CdBeS2 [Pna21]; AMSET without the carriers' screening of phonons (r²SCAN's bands fitted to HSE06's, with spin-orbit coupling); share of polar phonons in the pure crystal's scattering of holes at 300 K: 94 %; ratio of the best axis's peak power factor with holes at 300 K by AMSET to the worst axis's at that doping: 1.3; peak power factor with holes at 300 K by AMSET along the best axis: 5.2 μW/(cm K²); conductivity with 10¹⁹ holes per cm³ at 300 K by AMSET: 20 S/cm; mobility with 10¹⁹ holes per cm³ at 300 K by AMSET: 13 cm²/(V s)